TASK on r2SCAN geometries run on InGaZnO4 (R3m) with Hf on 25% of the Ga sites (3.1×10²¹ cm⁻³), crystal with Ga and Zn in separate layers, periodic array of neutral dopants, at the undoped r2SCAN lattice, no spin-orbit coupling (remark: not checked against measurements) finished: ΔE_V on doping (host-core aligned) = -0.166 eV, Bloch spectral weight of the VB edge = 95 %, Hf contribution to the valence band maximum = 0.7 %, ΔE_CBM (doped minus undoped, host cores aligned) = -0.059 eV, unfolded spectral weight of the conduction band minimum = 95 %, Hf character at the bottom of the conduction band = 2.3 %
TASK on r2SCAN geometries run on Si-substituted In2O3 (Ia-3, 6.25% of the In sublattice, dopant concentration 1.9×10²¹ cm⁻³), periodic array of neutral dopants, site beside 6 O, at the undoped r2SCAN lattice, site symmetry -3, no spin-orbit coupling (remark: not checked against measurements; another form is close in energy, and other methods may prefer it) finished: ΔE_V on doping (host-core aligned) = 0.001 eV, Bloch spectral weight of the VB edge = 79 %, Si contribution to the valence band maximum = 0.1 %, ΔE_CBM (doped minus undoped, host cores aligned) = -0.183 eV, unfolded spectral weight of the conduction band minimum = 97 %, Si character at the bottom of the conduction band = 1.9 %
LAK on r2SCAN geometries run on InP (space group F-43m) doped with 6.1×10²⁰ cm⁻³ Si occupying 3.12% of the In sublattice, periodic array of neutral dopants, at the undoped r2SCAN+rVV10 lattice, no spin-orbit coupling (remark: not checked against measurements) finished: ΔE_V on doping (host-core aligned) = -0.056 eV, Bloch spectral weight of the VB edge = 96 %, Si contribution to the valence band maximum = 0.3 %, ΔE_CBM (doped minus undoped, host cores aligned) = -0.152 eV, unfolded spectral weight of the conduction band minimum = 87 %, Si character at the bottom of the conduction band = 3.7 %
r²SCAN run on ZnO (space group P63mc) doped with 1.2×10²¹ cm⁻³ Y (2.78% of the Zn sublattice), periodic array of neutral dopants, at the undoped r2SCAN lattice, no spin-orbit coupling (remark: not checked against measurements) finished: ΔE_V on doping (host-core aligned) = -0.019 eV, Bloch spectral weight of the VB edge = 90 %, Y contribution to the valence band maximum = 0.1 %, ΔE_CBM (doped minus undoped, host cores aligned) = 0.016 eV, unfolded spectral weight of the conduction band minimum = 96 %, Y character at the bottom of the conduction band = 1.7 %
LAK on r2SCAN geometries run on Nb-doped SnO2 (P42/mnm, 4.17% of Sn sites substituted, 1.1×10²¹ cm⁻³), periodic array of neutral dopants, at the undoped r2SCAN lattice, no spin-orbit coupling (remark: not checked against measurements; dopant states pin the Fermi level, so the carrier count is an estimate) finished: ΔE_V on doping (host-core aligned) = -0.006 eV, Bloch spectral weight of the VB edge = 100 %, Nb contribution to the valence band maximum = 0.0 %, VB edge exchange splitting (minority spin minus majority spin) = -0.002 eV, ΔE_CBM (doped minus undoped, host cores aligned) = 0.145 eV, unfolded spectral weight of the conduction band minimum = 91 %
TASK on r2SCAN geometries run on InGaZnO4 (R3m) with Ti on 11.1% of the Ga sites (1.4×10²¹ cm⁻³), crystal with Ga and Zn in separate layers, periodic array of neutral dopants, at the undoped r2SCAN lattice, no spin-orbit coupling (remark: not checked against measurements; dopant states pin the Fermi level, so the carrier count is an estimate) finished: ΔE_V on doping (host-core aligned) = -0.072 eV, Bloch spectral weight of the VB edge = 97 %, Ti contribution to the valence band maximum = 0.4 %, ΔE_CBM (doped minus undoped, host cores aligned) = 0.045 eV, unfolded spectral weight of the conduction band minimum = 97 %, Ti character at the bottom of the conduction band = 0.7 %
r²SCAN run on ZnO (P63mc) with Y on 6.25% of the Zn sites (2.6×10²¹ cm⁻³), periodic array of neutral dopants, at the undoped r2SCAN lattice, no spin-orbit coupling (remark: not checked against measurements) finished: ΔE_V on doping (host-core aligned) = 0.004 eV, Bloch spectral weight of the VB edge = 77 %, Y contribution to the valence band maximum = 0.1 %, ΔE_CBM (doped minus undoped, host cores aligned) = 0.010 eV, unfolded spectral weight of the conduction band minimum = 92 %, Y character at the bottom of the conduction band = 3.8 %
LAK on r2SCAN geometries run on β-phase Ga2O3 (C2/m) at a doping level of 3.2×10²¹ cm⁻³ (Al substituting for 8.33% of the Ga atoms), periodic array of neutral dopants, site beside 6 O, at the undoped r2SCAN lattice, site symmetry m, no spin-orbit coupling (remark: not checked against measurements; another form is close in energy, and other methods may prefer it) finished: ΔE_V on doping (host-core aligned) = 0.043 eV, Bloch spectral weight of the VB edge = 98 %, Al contribution to the valence band maximum = 0.1 %, ΔE_CBM (doped minus undoped, host cores aligned) = 0.088 eV, unfolded spectral weight of the conduction band minimum = 99 %, Al character at the bottom of the conduction band = 2.1 %
TASK on r2SCAN geometries run on InP (space group F-43m) doped with 6.1×10²⁰ cm⁻³ Bi occupying 3.12% of the P sublattice, periodic array of neutral dopants, at the undoped r2SCAN+rVV10 lattice, no spin-orbit coupling (remark: not checked against measurements) finished: ΔE_V on doping (host-core aligned) = 0.131 eV, Bloch spectral weight of the VB edge = 88 %, Bi contribution to the valence band maximum = 10 %, ΔE_CBM (doped minus undoped, host cores aligned) = 0.001 eV, unfolded spectral weight of the conduction band minimum = 96 %, Bi character at the bottom of the conduction band = 0.8 %
LAK on r2SCAN geometries run on SnO2:Hf (P42/mnm, 2.08% of Sn sites, [Hf] = 5.7×10²⁰ cm⁻³), periodic array of neutral dopants, at the undoped r2SCAN lattice, no spin-orbit coupling (remark: not checked against measurements) finished: ΔE_V on doping (host-core aligned) = 0.000 eV, Bloch spectral weight of the VB edge = 100 %, Hf contribution to the valence band maximum = 0.0 %, ΔE_CBM (doped minus undoped, host cores aligned) = 0.074 eV, unfolded spectral weight of the conduction band minimum = 98 %, Hf character at the bottom of the conduction band = 0.4 %
HSE06 on r2SCAN geometries run on Si (Fd-3m) with Bi on 0.781% of the Si sites (3.9×10²⁰ cm⁻³), periodic array of neutral dopants, at the undoped r2SCAN lattice, no spin-orbit coupling (remark: not checked against measurements) finished: ΔE_V on doping (host-core aligned) = -0.012 eV, Bloch spectral weight of the VB edge = 99 %, Bi contribution to the valence band maximum = 1.6 %, ΔE_CBM (doped minus undoped, host cores aligned) = -0.057 eV, unfolded spectral weight of the conduction band minimum = 94 %, Bi character at the bottom of the conduction band = 3.7 %
TASK on r2SCAN+rVV10 geometries run on hexagonal 2H-WS2 (P63/mmc) with S sites 1% occupied by Cl (3.7×10²⁰ dopants/cm³), bulk layered crystal, periodic array of neutral dopants, at the undoped r2SCAN+rVV10 lattice, no spin-orbit coupling (remark: not checked against measurements; its carriers are neither clearly free nor bound) finished: ΔE_V on doping (host-core aligned) = -0.016 eV, Bloch spectral weight of the VB edge = 99 %, Cl contribution to the valence band maximum = 0.1 %, VB edge exchange splitting (minority spin minus majority spin) = 0.015 eV